Relaxed structures from a DFT study of these cases:
- C on O's site with added H near the interface of amorphous Al2O3 on amorphous InGaZnO4
- C on O's site near the interface of amorphous Al2O3 on amorphous InGaZnO4

They can include metastable forms and reference structures, such as a clean host or a free molecule. Learned potentials proposed many of the starting structures, and made any amorphous part.

A periodic cell (Al52CGa20In20O157Zn20, charge +3, net moment 1 μB), relaxed in r2SCAN:
270
Lattice="11 0 0 0 11 0 0 0 25.6374" pbc="T T T"
O 7.625 9.446 0.202
O 0.481 10.088 0.256
In 2.503 3.898 0.436
Zn 3.497 0.604 0.629
Zn 6.766 0.064 0.68
O 5.826 7.091 0.669
In 9.567 9.363 0.906
In 3.702 7.5 1.011
O 5.777 3.127 1.123
Ga 5.652 5.193 1.078
O 1.559 7.86 1.14
O 3.811 5.368 1.246
O 9.1 4.22 1.303
In 0.286 6.243 1.391
Zn 10.699 3.095 1.541
O 3.521 9.84 1.469
O 10.959 1.196 1.648
O 3.001 2.203 1.637
Zn 1.638 9.702 1.856
C 9.448 7.361 2.209
O 0.94 4.404 2.252
O 6.057 0.248 2.477
Ga 6.043 2.105 2.592
O 8.948 10.457 2.634
O 8.471 7.023 2.759
O 6.39 5.307 2.887
Zn 8.157 4.3 3.024
O 4.459 7.705 3.057
Ga 10.457 0.347 3.199
O 7.69 2.344 3.292
In 4.526 9.864 3.303
Ga 2.974 2.062 3.437
O 0.648 9.849 3.537
O 1.144 6.699 3.59
O 4.776 2.562 3.887
O 3.185 0.321 3.983
Ga 1.4 4.82 3.983
Zn 5.058 4.569 4.087
In 7.581 10.653 4.213
In 6.248 7.212 4.25
Zn 3.275 6.939 4.359
O 1.732 2.909 4.456
O 3.245 5.035 4.521
Ga 0.798 8.211 4.526
O 6.102 9.28 4.511
O 9.34 4.131 4.582
O 10.253 1.244 4.761
Zn 8.495 2.3 5.034
O 2.607 8.637 5.127
Zn 1.92 10.541 5.077
O 7.884 6.882 5.413
Zn 10.995 2.984 5.617
O 6.179 4.067 5.647
O 6.769 1.007 5.742
Ga 5.511 2.334 5.686
O 0.841 4.922 5.821
O 8.778 10.072 5.839
O 4.914 6.744 5.944
O 10.88 8.169 6.065
In 8.389 5.021 6.167
In 2.686 3.973 6.387
O 3.914 2.178 6.567
In 8.774 8.207 6.839
O 1.013 10.698 6.751
O 9.343 2.507 6.866
In 9.952 0.421 6.958
Zn 0.38 6.399 6.953
In 3.92 8.223 6.969
O 1.245 2.597 7.229
O 4.265 10.305 7.227
Zn 2.48 0.966 7.274
Zn 5.622 5.375 7.384
O 9.555 6.221 7.561
In 6.45 10.775 7.619
O 1.905 7.48 7.675
Ga 0.857 9.062 7.737
O 6.995 8.75 7.845
O 3.971 4.423 7.941
O 7.408 4.495 7.927
O 8.384 0.362 8.407
O 5.998 1.847 8.428
O 10.169 8.933 8.526
In 7.999 2.561 8.561
Ga 4.344 2.684 8.56
In 0.298 3.061 9.024
O 3.271 1.136 9.085
O 4.21 8.309 9.081
Ga 3.895 10.196 9.142
O 10.899 0.989 9.213
Zn 8.545 5.511 9.164
O 1.964 9.696 9.226
O 5.84 6.12 9.256
O 9.463 3.778 9.654
Zn 2.277 7.609 9.663
In 6.293 8.149 9.714
O 5.65 10.442 9.819
Zn 1.557 0.377 10.051
O 1.797 3.915 10.07
Ga 10.005 7.925 10.117
O 8.311 7.095 10.259
In 9.327 0.179 10.382
O 4.566 3.373 10.366
Ga 4.713 5.263 10.4
O 0.491 6.916 10.405
Zn 5.986 1.293 10.514
O 7.872 1.738 10.62
O 3.198 6.359 10.818
Ga 2.932 2.945 11.254
O 9.75 9.366 11.281
O 2.072 1.364 11.577
In 1.26 5.335 11.657
In 9.116 2.981 11.761
O 3.352 9.334 11.793
Zn 7.521 6.373 12.031
Ga 4.217 7.498 11.997
O 5.881 8.487 11.97
O 5.442 5.922 12.05
O 5.125 1.243 12.235
O 10.082 1.006 12.286
O 10.962 3.664 12.27
Zn 4.954 10.335 12.349
O 8.12 4.642 12.455
O 2.858 4.146 12.607
Ga 0.833 1.226 12.914
Ga 9.79 8.962 13.087
O 8.284 7.816 13.252
Ga 2.254 9.107 13.284
O 0.516 8.267 13.398
Zn 4.369 4.873 13.469
O 3.225 7.351 13.506
Ga 5.948 2.003 13.66
O 7.831 2.173 13.705
O 0.589 5.595 13.657
Ga 6.665 8.489 13.796
O 1.456 10.745 13.824
O 5.891 3.802 14.009
Al 0.019 3.986 14.082
Al 7.716 4.099 14.085
O 6.221 10.243 14.053
O 0.681 2.328 14.348
O 9.508 10.046 14.545
Al 0.625 6.99 14.641
In 9.295 1.148 14.867
O 9.382 3.802 14.867
O 7.429 5.619 15.052
O 3.064 9.26 15.07
O 5.71 7.649 15.233
O 4.112 5.712 15.334
Al 3.613 7.537 15.318
O 5.324 1.483 15.364
O 10.176 7.279 15.58
Al 1.877 10.46 15.574
O 1.951 6.79 15.741
Al 6.163 10.96 15.672
O 3.026 3.392 15.756
Al 5.8 5.75 15.858
O 0.64 4.246 15.996
Al 2.428 5.052 16.04
Al 8.62 6.533 16.046
Al 9.803 9.027 16.007
Al 1.356 2.505 16.063
O 7.807 0.335 16.24
O 2.199 0.992 16.278
O 8.166 8.305 16.326
Al 4.571 2.793 16.377
O 0.43 9.699 16.362
O 10.488 1.896 16.563
Al 9.785 3.613 16.697
O 5.714 4.144 16.786
O 5.514 9.789 16.803
Al 6.505 8.269 16.936
O 8.048 2.837 17.243
O 8.922 5.189 17.194
O 3.945 7.693 17.265
O 6.656 6.435 17.38
Al 7.267 4.359 17.619
O 2.704 10.182 17.718
Al 7.872 1.183 17.795
O 2.486 5.221 17.811
Al 4.165 9.338 17.838
O 4.253 1.945 17.884
O 1.519 2.599 18.036
Al 2.601 1.053 18.118
Al 0.964 9.602 18.076
Al 2.717 6.888 18.291
O 10.303 3.556 18.525
Al 10.857 1.815 18.623
O 1.36 7.958 18.552
O 10.188 9.115 18.595
O 6.458 0.56 18.671
Al 1.167 4.314 18.657
O 6.77 8.544 18.715
O 0.842 0.236 18.829
O 9.286 0.852 18.791
O 0.137 5.751 19
Al 7.227 6.836 19.141
O 7.479 4.74 19.34
Al 9.461 5.068 19.276
Al 10.704 7.465 19.308
Al 5.055 1.518 19.423
O 8.953 6.847 19.369
O 4.571 9.371 19.623
Al 9.477 10.331 19.662
Al 6.388 9.999 19.789
O 3.346 0.874 19.873
O 3.504 6.756 19.882
O 1.959 4.24 20.304
O 5.977 6.421 20.336
O 5.92 2.832 20.39
O 0.444 1.963 20.451
O 7.993 10.189 20.528
Al 0.962 0.243 20.709
Al 6.129 4.658 20.724
Al 4.86 7.788 20.69
O 2.043 9.783 20.841
O 5.569 0.359 20.926
Al 2.998 5.497 21
O 0.105 7.509 21.04
Al 3.736 10.444 20.952
O 9.742 4.735 21.051
O 10.435 10.414 21.096
Al 1.358 3.028 21.453
O 6.213 8.776 21.477
O 4.414 4.609 21.628
Al 6.495 1.714 21.697
Al 0.153 5.797 21.827
Al 1.686 8.194 21.753
O 3.66 8.315 21.961
O 1.926 6.349 22.091
Al 7.649 9.526 22.114
O 8.198 2.157 22.181
Al 8.752 3.905 22.238
O 7.175 4.766 22.238
O 2.771 2.425 22.391
O 1.004 0.495 22.543
O 0.641 4.075 22.625
O 3.864 10.903 22.8
Al 4.154 3.38 22.873
Al 10.667 10.228 22.852
O 9.119 9.037 22.98
O 7.095 0.005 23.128
O 5.611 2.354 23.116
Al 2.485 0.902 23.277
O 10.27 6.046 23.347
O 0.839 8.896 23.284
Al 6.645 5.737 23.63
O 5.128 6.481 23.573
Al 4.206 7.92 23.572
Al 8.407 1.195 23.709
Al 5.365 10.763 23.724
Al 9.454 7.484 23.815
O 9.26 3.784 23.967
O 9.942 0.433 24.179
Al 0.001 4.343 24.222
O 7.736 7.062 24.198
O 5.444 9.078 24.265
O 4.024 3.437 24.645
O 2.915 8.059 24.728
O 2.118 0.845 24.957
Al 5.631 2.591 25.002
O 6.634 4.575 25.028
Al 1.157 8.467 25.009
O 7.562 1.907 25.14
O 5.221 0.757 25.227
Al 6.654 8.123 25.172
O 0.366 2.805 25.279
O 1.051 5.288 25.324
O 10.375 7.818 25.298
Al 0.379 0.958 25.443
Ga 8.215 3.658 25.476

A periodic cell (Al52CGa20In20O157Zn20, charge +4), relaxed in r2SCAN:
270
Lattice="11 0 0 0 11 0 0 0 25.6374" pbc="T T T"
O 7.554 9.291 0.173
O 0.446 10.036 0.347
In 2.605 3.878 0.444
Zn 3.418 0.482 0.722
O 5.83 7.147 0.731
In 9.472 9.401 0.791
Zn 6.292 10.527 0.762
In 0.132 6.116 1.008
Ga 5.731 5.258 1.077
In 3.703 7.479 1.117
O 5.896 3.136 1.178
O 9.245 4.382 1.178
O 1.494 7.719 1.212
O 3.889 5.334 1.288
Zn 10.787 3.137 1.43
O 10.725 1.241 1.524
O 2.964 2.141 1.656
O 3.398 9.755 1.655
Zn 1.511 9.517 2.028
O 1.007 4.493 2.127
O 5.819 0.139 2.478
Ga 6.113 1.989 2.548
O 9.734 6.835 2.514
O 9.091 10.099 2.758
Zn 8.466 4.962 2.894
O 6.558 5.433 2.856
Ga 10.361 0.487 3.125
O 4.503 7.618 3.129
O 7.776 1.739 3.283
Ga 3.028 1.988 3.467
C 10.496 7.261 3.48
In 4.374 9.771 3.569
O 0.543 10.05 3.617
O 0.602 6.724 3.738
O 4.844 2.554 3.834
Ga 1.475 4.767 3.87
Zn 5.184 4.552 3.999
In 7.486 10.759 4.132
O 3.138 0.34 4.203
In 6.304 7.255 4.304
O 1.769 2.951 4.376
O 9.376 4.269 4.421
O 3.304 5.105 4.419
Ga 10.19 8.938 4.489
Zn 3.344 6.979 4.562
O 6.144 9.294 4.576
O 10.23 1.368 4.707
Zn 8.464 2.547 4.864
O 3.053 8.743 5.147
Zn 1.827 10.238 5.091
O 8.079 6.992 5.301
O 6.494 3.91 5.391
O 8.991 9.975 5.533
Ga 5.58 2.309 5.641
Zn 0.057 3.046 5.574
O 0.929 4.995 5.698
O 6.735 0.914 5.812
O 5.048 6.725 6.041
In 8.446 5.077 6.114
O 10.917 8.367 6.131
In 2.741 4.038 6.349
O 3.984 2.272 6.527
O 9.324 2.683 6.744
Zn 0.468 6.561 6.704
In 10.007 0.571 6.818
O 1.034 10.783 6.768
In 8.816 8.225 7.011
In 4.03 8.298 7.015
Zn 2.619 0.954 7.156
O 1.29 2.676 7.161
O 4.268 10.398 7.31
Zn 5.661 5.512 7.532
O 9.651 6.246 7.498
O 1.951 7.577 7.637
In 6.403 10.847 7.677
Ga 0.867 9.15 7.767
O 4.02 4.487 7.909
O 7.411 4.604 7.863
O 7.014 8.802 7.869
O 8.44 0.399 8.217
O 6.025 1.927 8.454
In 8.025 2.626 8.479
Ga 4.361 2.751 8.559
O 10.184 8.999 8.622
In 0.342 3.145 8.957
O 10.909 1.076 9.094
O 3.273 1.224 9.05
Zn 8.619 5.548 9.127
O 4.25 8.35 9.116
Ga 3.883 10.24 9.216
O 1.976 9.755 9.265
O 5.896 6.165 9.38
O 9.486 3.816 9.596
Zn 2.307 7.591 9.623
In 6.328 8.209 9.78
O 5.671 10.494 9.839
Zn 1.553 0.501 9.973
O 1.821 3.948 10.066
In 9.389 0.159 10.241
Ga 10.052 7.936 10.18
O 8.358 7.101 10.254
O 4.584 3.415 10.379
O 0.537 6.929 10.415
Zn 6.033 1.36 10.528
O 7.936 1.725 10.503
Ga 4.752 5.288 10.493
O 3.229 6.384 10.829
Ga 2.946 2.965 11.251
O 9.699 9.386 11.286
O 2.111 1.375 11.565
In 9.145 2.951 11.711
In 1.272 5.342 11.665
O 3.386 9.358 11.805
Zn 7.565 6.368 12.04
Ga 4.226 7.527 12.017
O 5.899 8.51 11.981
O 10.134 0.997 12.115
O 5.458 5.949 12.135
O 5.165 1.261 12.235
O 10.993 3.626 12.266
O 8.144 4.617 12.429
Zn 4.975 10.362 12.375
O 2.86 4.155 12.62
Ga 0.823 1.234 12.862
Ga 9.777 9.008 13.083
O 8.291 7.823 13.268
Ga 2.25 9.123 13.27
O 0.503 8.291 13.375
Zn 4.372 4.863 13.5
O 3.206 7.367 13.506
O 0.516 5.602 13.625
Ga 5.977 1.992 13.679
O 7.863 2.154 13.678
Ga 6.668 8.487 13.813
O 1.447 10.758 13.799
O 5.909 3.792 14.012
Al 0.002 3.971 14.072
Al 7.726 4.095 14.066
O 6.219 10.239 14.084
O 0.565 2.251 14.363
O 9.504 10.09 14.543
Al 0.605 6.999 14.602
In 9.314 1.192 14.913
O 9.367 3.789 14.877
O 7.429 5.617 15.046
O 3.034 9.262 15.082
O 5.706 7.644 15.249
O 4.094 5.711 15.349
Al 3.579 7.535 15.321
O 5.332 1.481 15.377
Al 1.836 10.462 15.547
O 10.168 7.301 15.556
O 1.921 6.777 15.707
Al 6.169 10.958 15.7
O 3.011 3.384 15.767
O 0.633 4.231 15.934
Al 5.792 5.751 15.85
Al 2.39 5.048 16.037
Al 8.626 6.543 16.023
Al 9.788 9.041 15.983
Al 1.342 2.492 16.069
O 7.812 0.358 16.267
O 2.179 0.972 16.285
O 8.16 8.312 16.328
Al 4.566 2.789 16.384
O 0.407 9.703 16.374
O 10.492 1.921 16.627
Al 9.801 3.649 16.701
O 5.711 4.142 16.784
O 5.516 9.783 16.834
Al 6.505 8.259 16.952
O 8.95 5.218 17.185
O 8.07 2.869 17.273
O 3.91 7.688 17.27
O 6.655 6.42 17.39
Al 7.271 4.393 17.604
Al 7.868 1.213 17.818
O 2.37 5.246 17.811
Al 4.153 9.327 17.849
O 2.688 10.163 17.767
O 4.243 1.928 17.886
O 1.529 2.595 18.039
Al 2.586 1.036 18.123
Al 0.942 9.586 18.088
Al 2.71 6.881 18.322
O 10.364 3.635 18.529
Al 10.862 1.827 18.609
O 1.307 7.907 18.558
O 10.183 9.129 18.647
O 6.458 0.573 18.695
O 6.769 8.519 18.738
O 0.824 0.229 18.834
O 9.276 0.896 18.828
Al 1.222 4.271 18.779
Al 7.241 6.812 19.153
O 7.466 4.747 19.338
Al 9.46 5.042 19.348
O 8.994 6.816 19.321
Al 5.036 1.517 19.429
Al 10.696 7.497 19.398
O 0.247 5.69 19.521
O 4.565 9.356 19.643
Al 9.469 10.364 19.68
Al 6.383 9.989 19.799
O 3.328 0.88 19.893
O 3.567 6.713 19.871
O 2.225 4.095 20.281
O 0.479 1.978 20.432
O 5.885 2.83 20.426
O 6.022 6.42 20.403
O 7.984 10.177 20.54
Al 0.951 0.245 20.712
Al 6.134 4.646 20.744
Al 4.872 7.781 20.717
O 5.555 0.339 20.933
O 2.031 9.775 20.872
Al 3.048 5.474 21.02
Al 3.723 10.448 20.953
O 9.585 4.734 21.099
O 0.012 7.651 21.13
O 10.411 10.465 21.12
Al 1.472 2.975 21.425
O 6.206 8.776 21.518
Al 6.508 1.672 21.683
Al 0.122 5.793 21.652
O 4.462 4.656 21.781
Al 1.652 8.191 21.789
O 1.883 6.351 21.97
O 3.644 8.253 21.995
Al 7.657 9.518 22.134
O 8.196 2.111 22.178
Al 8.706 3.84 22.261
O 7.115 4.674 22.289
O 2.796 2.398 22.485
O 0.649 4.069 22.452
O 0.988 0.504 22.559
O 3.835 10.863 22.799
Al 4.21 3.317 22.921
Al 10.661 10.22 22.858
O 9.137 9.041 23.006
O 5.581 2.159 23.142
O 7.12 10.987 23.142
Al 2.471 0.854 23.315
O 10.392 6.049 23.305
O 0.836 8.902 23.363
Al 6.678 5.732 23.619
Al 4.191 8.07 23.632
Al 8.392 1.178 23.732
Al 5.367 10.905 23.695
O 5.321 6.759 23.78
Al 9.52 7.455 23.759
O 9.318 3.802 23.931
Al 0.087 4.312 24.068
O 7.821 7.016 24.132
O 9.924 0.393 24.22
O 5.408 9.227 24.33
O 4.149 3.434 24.687
O 2.923 8.099 24.825
O 2.094 0.727 24.991
Al 6.551 7.981 25.004
O 7.564 2.026 25.067
Al 5.702 2.519 25.089
O 6.685 4.665 25.072
O 1.204 5.21 25.144
Al 1.178 8.499 25.087
O 0.42 2.777 25.184
O 5.177 0.741 25.302
Al 0.348 0.938 25.413
Ga 8.262 3.72 25.431
O 10.33 7.754 25.363

A periodic cell (Al52CGa20In20O157Zn20, charge +4), relaxed in r2SCAN:
270
Lattice="11 0 0 0 11 0 0 0 25.6374" pbc="T T T"
O 7.431 9.283 0.26
O 0.437 10.069 0.27
In 2.434 3.875 0.401
In 9.402 9.585 0.648
Zn 3.382 0.607 0.703
O 5.778 7.049 0.847
Zn 6.267 10.638 0.82
O 5.662 3.084 1.128
Ga 5.556 5.104 1.066
In 3.57 7.42 1.073
O 9.149 4.288 1.188
O 3.724 5.311 1.242
O 1.401 7.784 1.172
In 0.006 6.214 1.252
O 10.836 1.186 1.617
Zn 10.711 3.099 1.563
O 3.458 9.856 1.564
O 2.839 2.209 1.665
Zn 1.573 9.622 1.888
O 0.775 4.543 2.297
O 9.195 6.868 2.349
O 5.947 0.186 2.621
Ga 6.019 2.079 2.588
O 8.973 10.265 2.628
Zn 8.164 4.289 2.887
O 6.354 5.211 2.857
O 7.736 2.314 3.092
O 4.273 7.68 3.056
Ga 10.423 0.302 3.176
Ga 2.914 2.082 3.474
C 9.287 7.383 3.504
In 4.318 9.843 3.519
O 0.599 9.809 3.567
O 1.248 6.846 3.74
In 6.194 7.161 3.728
O 4.739 2.577 3.871
Ga 1.434 4.951 3.974
O 2.998 0.371 4.077
Ga 10.997 8.1 4.216
In 7.523 10.541 4.159
Zn 5.069 4.623 4.297
O 8.278 7.408 4.291
O 1.745 3.069 4.447
O 9.252 4.225 4.492
Zn 3.028 7.151 4.515
O 6.059 9.136 4.535
O 10.238 1.303 4.689
O 3.28 5.225 4.684
Zn 8.406 2.286 4.896
Zn 1.865 10.235 5.122
O 3.253 8.868 5.284
Zn 10.951 3.1 5.53
O 6.814 0.997 5.617
Ga 5.458 2.227 5.638
O 6.354 3.857 5.565
O 0.753 4.961 5.788
O 5.673 6.602 5.824
O 8.776 10.145 5.808
O 10.903 8.297 6.021
In 8.266 4.803 6.167
In 2.63 4.079 6.439
O 3.891 2.258 6.568
In 4.987 8.462 6.572
In 10.036 0.546 6.815
O 9.251 2.621 6.75
O 1.027 10.736 6.782
Zn 0.252 6.452 6.85
In 8.916 8.38 6.929
O 4.69 10.502 7.082
O 1.161 2.683 7.226
Zn 2.387 1.105 7.253
O 9.293 6.312 7.268
Zn 5.653 5.472 7.51
In 6.685 10.917 7.621
O 1.724 7.37 7.651
O 7.009 8.751 7.703
Ga 0.97 9.058 7.761
O 4.031 4.479 7.922
O 7.361 4.502 7.988
O 8.591 0.418 8.37
O 6.094 1.888 8.458
Ga 4.418 2.719 8.532
In 8.085 2.605 8.598
O 10.259 8.94 8.575
O 4.385 8.289 8.657
Ga 4.033 10.187 8.844
O 3.36 1.144 8.988
In 0.366 3.093 9.133
Zn 8.493 5.602 9.127
O 2.175 9.698 9.126
O 0.077 1.027 9.336
Zn 2.584 7.42 9.33
O 5.959 6.158 9.374
O 9.498 3.865 9.62
In 6.323 8.22 9.715
O 5.737 10.396 9.745
Zn 1.781 0.323 10.076
O 1.896 3.977 10.068
O 8.369 7.176 10.23
Ga 10.115 7.934 10.177
In 9.492 0.208 10.418
O 4.633 3.398 10.355
O 0.543 6.872 10.404
Zn 6.06 1.24 10.506
Ga 4.82 5.27 10.501
O 7.965 1.708 10.605
O 3.328 6.438 10.757
Ga 3 2.986 11.255
O 9.833 9.385 11.319
O 2.148 1.402 11.592
In 1.3 5.387 11.67
In 9.129 3.001 11.782
O 3.36 9.355 11.84
Zn 7.559 6.406 12.021
Ga 4.234 7.544 12.023
O 5.894 8.523 11.959
O 5.485 5.959 12.137
O 5.175 1.252 12.204
O 10.982 3.698 12.241
O 10.111 1.038 12.368
O 8.114 4.657 12.446
Zn 4.922 10.363 12.401
O 2.914 4.222 12.573
Ga 0.889 1.251 12.922
Ga 9.802 8.968 13.12
O 8.286 7.832 13.249
Ga 2.242 9.094 13.3
O 0.513 8.257 13.436
Zn 4.382 4.919 13.519
O 3.223 7.333 13.516
Ga 5.954 2.018 13.656
O 7.834 2.189 13.692
O 0.633 5.591 13.689
Ga 6.663 8.493 13.799
O 1.45 10.746 13.827
O 5.894 3.81 14.023
Al 0.029 3.995 14.068
Al 7.716 4.118 14.086
O 6.197 10.241 14.063
O 0.758 2.382 14.332
O 9.492 10.033 14.578
Al 0.615 6.984 14.68
In 9.278 1.131 14.848
O 9.391 3.816 14.852
O 7.428 5.622 15.071
O 3.052 9.255 15.083
O 5.704 7.653 15.242
O 5.305 1.486 15.346
Al 3.604 7.536 15.334
O 4.104 5.718 15.37
O 10.162 7.271 15.614
Al 1.861 10.456 15.576
Al 6.134 10.961 15.678
O 3.015 3.4 15.767
O 1.944 6.796 15.777
Al 5.798 5.751 15.876
O 0.623 4.246 16.043
Al 9.789 9.022 16.048
Al 1.353 2.506 16.065
Al 2.412 5.054 16.061
Al 8.605 6.532 16.082
O 7.779 0.335 16.235
O 2.188 0.986 16.282
Al 4.562 2.796 16.368
O 8.149 8.304 16.354
O 0.424 9.691 16.372
O 10.477 1.884 16.532
Al 9.791 3.608 16.688
O 5.707 4.138 16.792
O 5.493 9.795 16.823
Al 6.484 8.271 16.948
O 8.045 2.827 17.242
O 8.913 5.175 17.217
O 3.934 7.692 17.286
O 6.643 6.435 17.394
Al 7.257 4.34 17.626
O 2.684 10.18 17.739
Al 7.857 1.175 17.79
O 2.47 5.215 17.831
O 4.241 1.937 17.869
Al 4.144 9.334 17.855
O 1.497 2.575 18.048
Al 2.586 1.048 18.115
Al 0.946 9.593 18.084
Al 2.698 6.883 18.302
O 10.29 3.537 18.532
Al 10.838 1.794 18.635
O 1.339 7.952 18.58
O 10.152 9.098 18.579
O 6.445 0.564 18.689
Al 1.154 4.297 18.661
O 6.729 8.537 18.737
O 9.262 0.83 18.795
O 0.809 0.21 18.859
O 0.127 5.731 19.058
Al 7.195 6.827 19.154
Al 9.438 5.053 19.271
Al 10.676 7.455 19.316
Al 5.03 1.522 19.408
O 7.438 4.723 19.35
O 8.926 6.832 19.364
O 4.533 9.364 19.653
Al 9.433 10.301 19.663
Al 6.353 9.998 19.794
O 3.329 0.886 19.862
O 3.484 6.737 19.895
O 1.981 4.197 20.296
O 5.85 2.835 20.409
O 5.952 6.418 20.37
O 0.402 1.937 20.475
O 7.954 10.15 20.549
Al 0.897 0.216 20.739
Al 6.089 4.65 20.724
Al 4.816 7.781 20.715
O 5.533 0.346 20.929
O 2.022 9.79 20.902
Al 3.708 10.481 20.943
Al 2.963 5.484 21.015
O 9.682 4.732 21.056
O 0.047 7.524 21.055
O 10.383 10.367 21.11
Al 1.334 3.016 21.44
O 6.149 8.759 21.537
Al 6.445 1.7 21.692
O 4.386 4.641 21.724
Al 0.094 5.796 21.816
Al 1.64 8.17 21.775
O 3.601 8.221 22.009
O 1.86 6.325 22.077
Al 7.593 9.506 22.141
O 8.147 2.116 22.174
Al 8.702 3.861 22.212
O 7.115 4.72 22.248
O 2.716 2.377 22.396
O 0.901 0.464 22.601
O 0.608 4.069 22.595
O 3.805 10.874 22.798
Al 4.103 3.324 22.883
Al 10.6 10.173 22.868
O 9.059 9.013 23.03
O 5.534 2.259 23.123
O 7.045 10.97 23.158
Al 2.416 0.858 23.286
O 0.762 8.843 23.329
O 10.261 6.052 23.368
Al 6.609 5.688 23.636
Al 4.125 7.974 23.639
Al 8.318 1.177 23.733
Al 5.309 10.789 23.732
Al 9.394 7.448 23.846
O 9.239 3.771 23.919
O 5.208 6.642 23.851
Al 10.966 4.324 24.186
O 7.712 6.986 24.21
O 9.827 0.355 24.278
O 5.335 9.128 24.351
O 3.991 3.414 24.646
O 2.834 8.049 24.802
O 2.073 0.817 24.969
Al 5.608 2.539 25.022
O 6.575 4.554 25.039
O 7.483 1.982 25.082
Al 6.468 7.935 25.122
Al 1.077 8.444 25.058
O 5.135 0.726 25.277
O 0.345 2.794 25.267
O 0.987 5.275 25.299
Ga 8.193 3.668 25.424
O 10.229 7.812 25.397
Al 0.343 0.957 25.451
